Computed values

Hf2Sc5LuN8 (Immm)
functional: PET-OMat-S (machine-learned potential)
G_VRH: 160.4 GPa
Young's modulus (Voigt–Reuss–Hill average): 383.0 GPa
highest Γ-point phonon frequency of the simulation cell: 648.4 1/cm
alloy formation enthalpy from the Cmmm parent compounds Sc3HfN4 and Lu3HfN4: 2.426 meV/atom
Poisson's ratio (Voigt–Reuss–Hill average): 0.194
polycrystalline longitudinal sound velocity: 7.420 km/s

In3Cd3Pd2 (Amm2)
functional: PET-OMat-S (machine-learned potential)
G_VRH: 15.62 GPa
Young's modulus (Voigt–Reuss–Hill average): 43.19 GPa
highest Γ-point phonon frequency of the simulation cell: 154.4 1/cm
Poisson's ratio (Voigt–Reuss–Hill average): 0.383
polycrystalline longitudinal sound velocity: 3.080 km/s
transverse wave speed c_T in a polycrystalline solid: 1.343 km/s

Ga4Pd2Cu2Y3 (Cm)
functional: PET-MAD-S 1.6 (machine-learned potential)
G_VRH: 38.65 GPa
Young's modulus (Voigt–Reuss–Hill average): 102.0 GPa
highest Γ-point phonon frequency of the simulation cell: 226.6 1/cm
alloy formation enthalpy from the Immm parent compounds Y3Pd4Ga4 and Y3Cu4Ga4: -4.292 meV/atom
Poisson's ratio (Voigt–Reuss–Hill average): 0.320
polycrystalline longitudinal sound velocity: 4.471 km/s

Sn3GeSi2 (Cm)
functional: PET-OMat-S (machine-learned potential)
G_VRH: 30.38 GPa
Young's modulus (Voigt–Reuss–Hill average): 75.62 GPa
Poisson's ratio (Voigt–Reuss–Hill average): 0.245
Vickers hardness predicted by an empirical model: 4.587 GPa
polycrystalline longitudinal sound velocity: 4.357 km/s
transverse wave speed c_T in a polycrystalline solid: 2.533 km/s

Mo2Si3C5 (Imm2)
functional: MACE-MPA-0 (machine-learned potential)
G_VRH: 74.25 GPa
Young's modulus (Voigt–Reuss–Hill average): 193.0 GPa
highest Γ-point phonon frequency of the simulation cell: 642.2 1/cm
Poisson's ratio (Voigt–Reuss–Hill average): 0.299
polycrystalline longitudinal sound velocity: 7.313 km/s
transverse wave speed c_T in a polycrystalline solid: 3.912 km/s

IrY3O7 (C2221)
functional: SevenNet-l3i5 (machine-learned potential)
remark: not the ground state
G_VRH: 61.28 GPa
Young's modulus (Voigt–Reuss–Hill average): 160.6 GPa
Poisson's ratio (Voigt–Reuss–Hill average): 0.310
polycrystalline longitudinal sound velocity: 5.875 km/s
transverse wave speed c_T in a polycrystalline solid: 3.084 km/s
Θ_D (elastic): 432.6 K

PtCa2P (Amm2)
functional: SevenNet-l3i5 (machine-learned potential)
G_VRH: 28.84 GPa
Young's modulus (Voigt–Reuss–Hill average): 75.42 GPa
Poisson's ratio (Voigt–Reuss–Hill average): 0.308
polycrystalline longitudinal sound velocity: 4.308 km/s
transverse wave speed c_T in a polycrystalline solid: 2.271 km/s
Θ_D (elastic): 266.9 K

Co4Cr (I4/m)
functional: MEAM (force field)
G_VRH: 65.11 GPa
Young's modulus (Voigt–Reuss–Hill average): 175.6 GPa
elastic constant C11: 270.4 GPa
elastic constant C12: 158.3 GPa
elastic constant C13: 154.3 GPa
elastic constant C33: 264.0 GPa

CoLa2SrBaTe2O12 (R3)
functional: PBEsol
G_VRH: 45.98 GPa
Young's modulus (Voigt–Reuss–Hill average): 121.0 GPa
highest Γ-point phonon frequency of the simulation cell: 692.0 1/cm
highest spin magnetic moment among all atomic sites: 2.495 μB
alloy formation enthalpy from the R-3 parent compounds Ba2La2CoTe2O12 and Sr2La2CoTe2O12: 2.441 meV/atom
Poisson's ratio (Voigt–Reuss–Hill average): 0.315

ordered Mg0.5Hg0.5O (C2/c)
functional: MACE-MPA-0 (machine-learned potential)
G_VRH: 39.28 GPa
Young's modulus (Voigt–Reuss–Hill average): 103.0 GPa
Poisson's ratio (Voigt–Reuss–Hill average): 0.311
polycrystalline longitudinal sound velocity: 4.286 km/s
transverse wave speed c_T in a polycrystalline solid: 2.246 km/s
Θ_D (elastic): 312.6 K

TiSiC2 (P3m1)
functional: MACE-MPA-0+D3(BJ) (machine-learned potential)
G_VRH: 69.60 GPa
Young's modulus (Voigt–Reuss–Hill average): 185.2 GPa
elastic constant C11: 303.6 GPa
elastic constant C12: 141.7 GPa
elastic constant C13: 141.1 GPa
elastic constant C33: 211.1 GPa

LaNa3As2 (C2/m)
functional: PET-OMAD-S (machine-learned potential)
G_VRH: 25.05 GPa
Young's modulus (Voigt–Reuss–Hill average): 61.81 GPa
Poisson's ratio (Voigt–Reuss–Hill average): 0.234
polycrystalline longitudinal sound velocity: 4.152 km/s
transverse wave speed c_T in a polycrystalline solid: 2.447 km/s
Θ_D (elastic): 281.2 K